Simulation summary

At the r2SCAN+rVV10 level, a free-standing (101) film of 10 cation layers cut from tetragonal (P42/nmc) HfO2 (indexed on a 3.6 × 3.6 × 5.2 Å cell, bare) (remark: not checked against measurements) shows a mean surface M–(μ_3-O) bond distance of 2.22 angstrom, an average Bader charge of 3-fold coordinated surface O of -1.34 e, a mean surface M–(μ_4-O) bond distance of 2.19 angstrom and an average Bader charge of 4-fold coordinated surface O of -1.33 e.
According to r2SCAN+rVV10, an unsupported 5-cation-layer (111) slab cleaved from ferroelectric o-ZrO2 (Pca21) (polar axis c, with 6 H2O taken up on each face per 46 Å² cell) (remark: not checked against measurements) has an avg. O bond length (O CN = 3, positive polar face) of 2.12 angstrom, an average Bader charge of O_3c on the P+ surface of -1.32 e, an avg. O bond length (O CN = 4, positive polar face) of 2.20 angstrom, an average Bader charge of O_4c on the P+ surface of -1.35 e, a mean bond length ⟨d⟩ between OH and its 1 cation neighbour on the face with positive bound charge of 2.18 angstrom and an avg. Bader partial charge of OH (bound to 1 cation, positive polar surface) of -0.70 e.